Compound  Symmetry  Functional  ΔH_f [eV atom⁻¹]
Be₃HgS₄  P-43m, No. 215  DFT-PBEsol  -0.8